[scalar-relativistic ωB97M-V] Te + W system (two neutral atoms in free space), lowest-energy state found, with respect to the isolated atoms (remark: not checked against measurements; lacks spin-orbit coupling, which matters here): interaction energy ΔE_int at 1.1 Å = 195.3 eV, interaction energy ΔE_int at 1.2 Å = 128.3 eV, interaction energy ΔE_int at 1.3 Å = 85.26 eV, interaction energy ΔE_int at 1.4 Å = 57.15 eV, interaction energy ΔE_int at 1.5 Å = 37.45 eV, interaction energy ΔE_int at 1.6 Å = 23.29 eV